Simulation summary

An interstitial vanadium atom paired with Au at a substitutional site in c-elemental silicon (net spin 2 μB at charge 0 and 3 μB at charge -1) was studied in DD-r2SCAN (remark: such values missed their lab check), where its relaxation energy (charge 0, from the geometry of charge -1) equals 0.07 eV, its Huang Rhys factor (charge 0, from the geometry of charge -1) equals 3.3, its effective phonon energy (charge 0, along the 0/-1 configuration coordinate) equals 22 meV, its relaxation energy (charge -1, from the geometry of charge 0) equals 0.09 eV, its Huang Rhys factor (charge -1, from the geometry of charge 0) equals 3.9 and its effective phonon energy (charge -1, along the 0/-1 configuration coordinate) equals 24 meV. A P interstitial in cubic gallium monophosphide (net spin 0 μB at charge +1 and 1 μB at charge 0, in a metastable form at charge 0) was studied in HISS (remark: such values missed their lab check), where its relaxation energy (charge +1, from the geometry of charge 0) equals 0.60 eV, its Huang Rhys factor (charge +1, from the geometry of charge 0) equals 39, its effective phonon energy (charge +1, along the +1/0 configuration coordinate) equals 15 meV, its relaxation energy (charge 0, from the geometry of charge +1) equals 0.31 eV, its Huang Rhys factor (charge 0, from the geometry of charge +1) equals 20 and its effective phonon energy (charge 0, along the +1/0 configuration coordinate) equals 15 meV. Within r2SCAN, Na on C's site in C [Fd-3m] (net spin 0 μB at charge +1 and 1 μB at charge 0, in a metastable form at charge 0) (remark: the spin is unsure; may be a broken-symmetry spin state; such values missed their lab check) is found to have a relaxation energy (charge +1, from the geometry of charge 0) of 0.15 eV, a Huang Rhys factor (charge +1, from the geometry of charge 0) of 4.4, an effective phonon energy (charge +1, along the +1/0 configuration coordinate) of 33 meV, a relaxation energy (charge 0, from the geometry of charge +1) of 0.11 eV, a Huang Rhys factor (charge 0, from the geometry of charge +1) of 3.7 and an effective phonon energy (charge 0, along the +1/0 configuration coordinate) of 30 meV. Within r2SCAN, a Mn dopant on a Hf site in HfSiO4 (hafnium(IV) silicate) [I41/amd, #141] (net spin 5 μB at charge +2 and 4 μB at charge +1) (remark: the spin is unsure; one charge would lose its carrier to a band; such values missed their lab check) is found to have a relaxation energy (charge +1, from the geometry of charge +2) of 1.20 eV. Within r2SCAN, an O-site vacancy paired with an Y dopant on an Al site in alpha-aluminum(III) oxide (net spin 0 μB at charge 0 and 1 μB at charge -1) (remark: such values missed their lab check) is found to have a relaxation energy (charge 0, from the geometry of charge -1) of 1.23 eV, a Huang Rhys factor (charge 0, from the geometry of charge -1) of 23, an effective phonon energy (charge 0, along the 0/-1 configuration coordinate) of 44 meV, a relaxation energy (charge -1, from the geometry of charge 0) of 1.25 eV, a Huang Rhys factor (charge -1, from the geometry of charge 0) of 22 and an effective phonon energy (charge -1, along the 0/-1 configuration coordinate) of 45 meV. Cl on O's site in monoclinic ZrO2 [P21/c] (on the O site with 3 Zr neighbours at a mean 2.09 Å, net spin 1 μB at charge +2 and 0 μB at charge +1) was studied in HISS (remark: one charge is never the lowest (negative U); from an extrapolated curve; such values missed their lab check), where its relaxation energy (charge +2, from the geometry of charge +1) equals 1.39 eV and its Huang Rhys factor (charge +2, from the geometry of charge +1) equals 41. An As dopant on an Al site in wurtzite aluminium nitride [P63mc, #186] (net spin 1 μB at charge -1 and 0 μB at charge -2) was studied in HISS (remark: one charge is never the lowest (negative U); such values missed their lab check), where its relaxation energy (charge -1, from the geometry of charge -2) equals 0.99 eV, its Huang Rhys factor (charge -1, from the geometry of charge -2) equals 19, its effective phonon energy (charge -1, along the -1/-2 configuration coordinate) equals 46 meV, its relaxation energy (charge -2, from the geometry of charge -1) equals 1.08 eV, its Huang Rhys factor (charge -2, from the geometry of charge -1) equals 21 and its effective phonon energy (charge -2, along the -1/-2 configuration coordinate) equals 46 meV. Within HISS, an interstitial H atom paired with an As dopant on a Si site in 4H-carborundum (on the quasi-cubic site of Si, net spin 1 μB at charge +1 and 0 μB at charge 0, in a metastable form at charge +1) (remark: one charge is never the lowest (negative U); such values missed their lab check) is found to have a relaxation energy (charge +1, from the geometry of charge 0) of 0.62 eV, a Huang Rhys factor (charge +1, from the geometry of charge 0) of 9.1, an effective phonon energy (charge +1, along the +1/0 configuration coordinate) of 64 meV, a relaxation energy (charge 0, from the geometry of charge +1) of 0.71 eV, a Huang Rhys factor (charge 0, from the geometry of charge +1) of 9.6 and an effective phonon energy (charge 0, along the +1/0 configuration coordinate) of 70 meV. An interstitial Fe atom in zinc-blende gallium monoarsenide [F-43m, #216] (net spin 4 μB at charge +2 and 3 μB at charge +1, in a metastable form at charge +1) was studied in HSE06 (remark: such values missed their lab check), where its relaxation energy (charge +2, from the geometry of charge +1) equals 0.15 eV, its Huang Rhys factor (charge +2, from the geometry of charge +1) equals 8.9, its effective phonon energy (charge +2, along the +2/+1 configuration coordinate) equals 16 meV, its relaxation energy (charge +1, from the geometry of charge +2) equals 0.15 eV, its Huang Rhys factor (charge +1, from the geometry of charge +2) equals 8.6 and its effective phonon energy (charge +1, along the +2/+1 configuration coordinate) equals 16 meV. An interstitial Cu atom paired with a C dopant on an O site in quartz (silicon(IV) oxide) [P3221, #154] (net spin 1 μB at charge -2 and 0 μB at charge -3, in a metastable form at charge -2) was studied in HSE06 (remark: one charge is never the lowest (negative U); an unsure charge correction; such values missed their lab check), where its relaxation energy (charge -2, from the geometry of charge -3) equals 1.10 eV, its Huang Rhys factor (charge -2, from the geometry of charge -3) equals 20, its effective phonon energy (charge -2, along the -2/-3 configuration coordinate) equals 45 meV, its relaxation energy (charge -3, from the geometry of charge -2) equals 1.22 eV, its Huang Rhys factor (charge -3, from the geometry of charge -2) equals 21 and its effective phonon energy (charge -3, along the -2/-3 configuration coordinate) equals 48 meV. Cu on Si's site in Si2N2O [Cmc21] (net spin 2 μB at charge -1 and 1 μB at charge -2) was studied in r2SCAN (remark: such values missed their lab check), where its relaxation energy (charge -1, from the geometry of charge -2) equals 0.63 eV, its Huang Rhys factor (charge -1, from the geometry of charge -2) equals 9.8, its effective phonon energy (charge -1, along the -1/-2 configuration coordinate) equals 49 meV, its relaxation energy (charge -2, from the geometry of charge -1) equals 0.65 eV, its Huang Rhys factor (charge -2, from the geometry of charge -1) equals 10 and its effective phonon energy (charge -2, along the -1/-2 configuration coordinate) equals 49 meV. Within HISS, a Zn-site vacancy paired with a N dopant on an O site in B4 zinc monoxide (net spin 1 μB at charge +2 and 2 μB at charge +1) (remark: one charge is never the lowest (negative U); the same atoms are lower as another defect; it has rearranged away from the named sites; from an extrapolated curve; such values missed their lab check) is found to have a relaxation energy (charge +2, from the geometry of charge +1) of 2.24 eV and a relaxation energy (charge +1, from the geometry of charge +2) of 4.21 eV. A Sr dopant on a La site in rhombohedral lanthanum aluminium oxide (net spin 2 μB at charge +1 and 1 μB at charge 0) was studied in HSE06 (remark: such values missed their lab check), where its relaxation energy (charge 0, from the geometry of charge +1) equals 0.93 eV. A Ta dopant on a Ga site in CuAu-I ordered InGaAs2 (net spin 0 μB at charge +2 and 1 μB at charge +1) was studied in DD-r2SCAN (remark: such values missed their lab check), where its relaxation energy (charge +2, from the geometry of charge +1) equals 0.12 eV, its Huang Rhys factor (charge +2, from the geometry of charge +1) equals 5.9, its effective phonon energy (charge +2, along the +2/+1 configuration coordinate) equals 20 meV, its relaxation energy (charge +1, from the geometry of charge +2) equals 0.12 eV, its Huang Rhys factor (charge +1, from the geometry of charge +2) equals 5.8 and its effective phonon energy (charge +1, along the +2/+1 configuration coordinate) equals 20 meV. Within DD-r2SCAN, a Ti dopant on a Si site paired with a C dopant on a Si site in beta-trisilicon tetranitride [P63/m, #176] (net spin 1 μB at charge -1 and 0 μB at charge -2, in a metastable form at charge -2) (remark: it has rearranged away from the named sites; a lower electronic state was found; such values missed their lab check) is found to have a relaxation energy (charge -1, from the geometry of charge -2) of 2.07 eV and a relaxation energy (charge -2, from the geometry of charge -1) of 1.70 eV. A C dopant on a N site in zinc-blende boron nitride (net spin 1 μB at charge 0 and 0 μB at charge -1) was studied in DD-r2SCAN (remark: from an extrapolated curve; such values missed their lab check), where its relaxation energy (charge 0, from the geometry of charge -1) equals 0.75 eV and its Huang Rhys factor (charge 0, from the geometry of charge -1) equals 6.5. An In dopant on a Hf site in ferroelectric orthorhombic hafnium(IV) oxide (net spin 1 μB at charge -2 and 0 μB at charge -3) was studied in r2SCAN (remark: one charge is never the lowest (negative U); the same atoms are lower as another defect; such values missed their lab check), where its relaxation energy (charge -2, from the geometry of charge -3) equals 1.44 eV. Co on Mo's site in 2H-MoTe2 [P63/mmc] was studied in r2SCAN+rVV10 with HSE06 band edges (remark: unreliable, as a larger cell changes the relaxation energy greatly; this method missed its lab check on levels), where its relaxation energy (hole capture at charge -1) equals 0.03 eV. Zn on the Ga site paired with a Mg dopant on a Zn site in InGaZnO4 (indium gallium zinc oxide) [P2/m, #10] (with its cations ordered, net spin 1 μB at charge 0 and 0 μB at charge -1) was studied in r2SCAN (remark: from an extrapolated curve; such values missed their lab check), where its relaxation energy (charge 0, from the geometry of charge -1) equals 0.37 eV and its Huang Rhys factor (charge 0, from the geometry of charge -1) equals 7.7. Within HSE06, a Pd dopant on a Ti site in tetragonal strontium titanium trioxide (net spin 1 μB at charge -1 and 2 μB at charge -2) (remark: depends on the cell's size; may include a distortion of the host itself; such values missed their lab check) is found to have a relaxation energy (charge -1, from the geometry of charge -2) of 1.17 eV, a Huang Rhys factor (charge -1, from the geometry of charge -2) of 26, an effective phonon energy (charge -1, along the -1/-2 configuration coordinate) of 38 meV, a relaxation energy (charge -2, from the geometry of charge -1) of 1.23 eV, a Huang Rhys factor (charge -2, from the geometry of charge -1) of 27 and an effective phonon energy (charge -2, along the -1/-2 configuration coordinate) of 39 meV. Within HSE06, an Au dopant on a Ti site in rutile (titanium(IV) oxide) (net spin 1 μB at charge -2 and 0 μB at charge -3, in a metastable form at charge -2) (remark: depends on the cell's size; a lower state was found; such values missed their lab check) is found to have a relaxation energy (charge -2, from the geometry of charge -3) of 0.75 eV, a Huang Rhys factor (charge -2, from the geometry of charge -3) of 17, an effective phonon energy (charge -2, along the -2/-3 configuration coordinate) of 36 meV, a relaxation energy (charge -3, from the geometry of charge -2) of 0.69 eV, a Huang Rhys factor (charge -3, from the geometry of charge -2) of 17 and an effective phonon energy (charge -3, along the -2/-3 configuration coordinate) of 30 meV. Within DD-r2SCAN, a vacancy of O in cubic Sc2O3 [Ia-3] (net spin 0 μB at charge +2 and 1 μB at charge +1) (remark: such values missed their lab check) is found to have a relaxation energy (charge +2, from the geometry of charge +1) of 1.17 eV, a Huang Rhys factor (charge +2, from the geometry of charge +1) of 24, an effective phonon energy (charge +2, along the +2/+1 configuration coordinate) of 42 meV, a relaxation energy (charge +1, from the geometry of charge +2) of 1.17 eV, a Huang Rhys factor (charge +1, from the geometry of charge +2) of 24 and an effective phonon energy (charge +1, along the +2/+1 configuration coordinate) of 44 meV. An interstitial H atom paired with an Al dopant on a Zr site in HfZrO4 (hafnium zirconate) [Pc, #7] (net spin 1 μB at charge -1 and 0 μB at charge -2, in a metastable form at charge -2) was studied in HSE06 (remark: one charge is never the lowest (negative U); from an extrapolated curve; such values missed their lab check), where its relaxation energy (charge -2, from the geometry of charge -1) equals 0.80 eV and its Huang Rhys factor (charge -2, from the geometry of charge -1) equals 21. A Co dopant on a La site in A-type lanthanum sesquioxide (net spin 4 μB at charge 0 and 3 μB at charge -1) was studied in r2SCAN (remark: such values missed their lab check), where its relaxation energy (charge 0, from the geometry of charge -1) equals 1.08 eV, its Huang Rhys factor (charge 0, from the geometry of charge -1) equals 26, its effective phonon energy (charge 0, along the 0/-1 configuration coordinate) equals 36 meV, its relaxation energy (charge -1, from the geometry of charge 0) equals 1.06 eV, its Huang Rhys factor (charge -1, from the geometry of charge 0) equals 28 and its effective phonon energy (charge -1, along the 0/-1 configuration coordinate) equals 32 meV. Zr on Ga's site next to a vacancy of Ga in β-Ga2O3 [C2/m] (on the Ga site with 4 O neighbours at a mean 1.84 Å and the Ga site with 6 O neighbours at a mean 2.00 Å, net spin 1 μB at charge -1 and 0 μB at charge -2, in a metastable form at charge -1 and -2) was studied in r2SCAN (remark: one charge is never the lowest (negative U); such values missed their lab check), where its relaxation energy (charge -1, from the geometry of charge -2) equals 0.81 eV, its Huang Rhys factor (charge -1, from the geometry of charge -2) equals 19, its effective phonon energy (charge -1, along the -1/-2 configuration coordinate) equals 34 meV, its relaxation energy (charge -2, from the geometry of charge -1) equals 1.16 eV, its Huang Rhys factor (charge -2, from the geometry of charge -1) equals 26 and its effective phonon energy (charge -2, along the -1/-2 configuration coordinate) equals 39 meV. A vanadium dopant on an Y site in C-type yttrium sesquioxide (on the Y site with 6 O neighbours at a mean 2.28 Å, net spin 1 μB at charge +3 and 0 μB at charge +2) was studied in r2SCAN (remark: one charge would lose its carrier to a band; from an extrapolated curve; such values missed their lab check), where its relaxation energy (charge +3, from the geometry of charge +2) equals 1.05 eV and its Huang Rhys factor (charge +3, from the geometry of charge +2) equals 34. An interstitial H atom in wurtzite beryllium monoxide (net spin 1 μB at charge 0 and 0 μB at charge -1) was studied in HSE06 (remark: one charge is never the lowest (negative U); such values missed their lab check), where its relaxation energy (charge 0, from the geometry of charge -1) equals 2.42 eV, its Huang Rhys factor (charge 0, from the geometry of charge -1) equals 25, its effective phonon energy (charge 0, along the 0/-1 configuration coordinate) equals 92 meV, its relaxation energy (charge -1, from the geometry of charge 0) equals 2.51 eV, its Huang Rhys factor (charge -1, from the geometry of charge 0) equals 25 and its effective phonon energy (charge -1, along the 0/-1 configuration coordinate) equals 98 meV. Within DD-RSH-CAM, Zr on B's site in zinc-blende BP [F-43m] (remark: unreliable, as a larger cell changes the relaxation energy greatly; this method missed its lab check on levels) is found to have a relaxation energy (hole capture at charge 0) of 0.55 eV. Within DD-r2SCAN, a La dopant on a Zr site in zircon (ZrSiO4) (net spin 1 μB at charge 0 and 0 μB at charge -1) (remark: such values missed their lab check) is found to have a relaxation energy (charge 0, from the geometry of charge -1) of 0.89 eV, a Huang Rhys factor (charge 0, from the geometry of charge -1) of 21, an effective phonon energy (charge 0, along the 0/-1 configuration coordinate) of 33 meV, a relaxation energy (charge -1, from the geometry of charge 0) of 1.75 eV, a Huang Rhys factor (charge -1, from the geometry of charge 0) of 43 and an effective phonon energy (charge -1, along the 0/-1 configuration coordinate) of 37 meV. An oxygen–indium divacancy in bixbyite diindium trioxide [Ia-3, #206] (on the In site with 6 O neighbours at a mean 2.19 Å, net spin 1 μB at charge 0 and 0 μB at charge -1) was studied in DD-r2SCAN (remark: one charge is never the lowest (negative U); such values missed their lab check), where its relaxation energy (charge 0, from the geometry of charge -1) equals 1.15 eV, its Huang Rhys factor (charge 0, from the geometry of charge -1) equals 38, its effective phonon energy (charge 0, along the 0/-1 configuration coordinate) equals 26 meV, its relaxation energy (charge -1, from the geometry of charge 0) equals 1.25 eV, its Huang Rhys factor (charge -1, from the geometry of charge 0) equals 37 and its effective phonon energy (charge -1, along the 0/-1 configuration coordinate) equals 30 meV.